DFT results

When the reaction [C4H9S]* + MoO2(acac)2 → acac* + [C4H9S]MoO2(acac) (MoO2(acac)2 = bis(acetylacetonato)dioxomolybdenum) at a full inhibitor layer of butanethiol (bound by BuSH → C4H9S* + ½ H2; 6.1 per nm²) on bare W(110) (1.48 nm² cell, gas at 10 Pa) is calculated with transition-state theory on rev-vdW-DF2//r2SCAN+rVV10 (remark: not checked against measurements; from a constrained structure, not a true saddle; its electronic state is in doubt; the final products' energy is unknown; with estimated vibrations), the log10 of the net rate per site in s⁻¹, ignoring competing reactions (150 °C) is -98.9, the log10 of the net rate per site in s⁻¹, ignoring competing reactions (250 °C) is -81.2 and the log10 of the net rate per site in s⁻¹, ignoring competing reactions (350 °C) is -69.1.

When the reaction HfCl4 → HfCl3* + Cl* at a full inhibitor layer of 1-hexyne (bound by BuCCH + OH* → C6H9* + H2O; 5.0 per nm²), less one molecule per cell, on a-HfO₂ slab with 6.7 surface OH per nm² (1.19 nm² supercell, gas pressure 10 Pa) is calculated with transition-state theory on optB88-vdW//r2SCAN+rVV10 (remark: not checked against measurements; from a constrained structure, not a true saddle; one patch of a glass that a learned potential made; the product can fall back, so it assumes a further step that takes 1 s; the top may be a constrained point on the way into the layer; with estimated vibrations), the log10 of the net rate per site in s⁻¹, ignoring competing reactions (150 °C) is 1.1, the log10 of the net rate per site in s⁻¹, ignoring competing reactions (250 °C) is -1.4 and the log10 of the net rate per site in s⁻¹, ignoring competing reactions (350 °C) is -3.3.